DFT results

| Compound | System | Method | Result |
|---|---|---|---|
| HCl-treated Si(111) (starting termination of one H per top Si, uptake of 5.2 HCl per nm²) | recoil ejection of Cl from the surface, kick along the outward normal to the Cl atom, which has 1 Cl-Si bond to the surface and is outermost, 1.15 nm² cell at 0 K, one trajectory after a recoil of 6.204 eV | r2SCAN molecular dynamics | height gained by the chlorine atom after 9.27 fs 0.52 angstrom; height gained by the chlorine atom after 20.02 fs 1.05 angstrom; height gained by the chlorine atom after 32.65 fs 1.58 angstrom; height gained by the chlorine atom after 45.85 fs 2.02 angstrom; height gained by the chlorine atom after 63.45 fs 2.52 angstrom; height gained by the chlorine atom after 83.25 fs 3.00 angstrom |
| Cl/Si$_{0.5}$Ge$_{0.5}$(100)-(2×1) at a coverage of 1 Cl per dimer atom | recoil ejection of Cl from the surface, kick 50° from the outward normal at a random open azimuth to the Cl atom, which has 1 Cl-Ge bond to the surface and is outermost, 1.22 nm² cell at 0 K, one trajectory after a recoil of 5.251 eV | r2SCAN molecular dynamics | height gained by the chlorine atom after 16.89 fs 0.54 angstrom; height gained by the chlorine atom after 39.75 fs 1.03 angstrom; height gained by the chlorine atom after 69.73 fs 1.51 angstrom; height gained by the chlorine atom after 102.16 fs 2.01 angstrom |